At the r2SCAN+rVV10 level, B2H6 adsorbed on Ge(100)-(2×1):H with one H per dimer atom (supercell area of 1.28 nm²) shows a closest B···H contact, B of the molecule to H of the surface of 2.88 Å.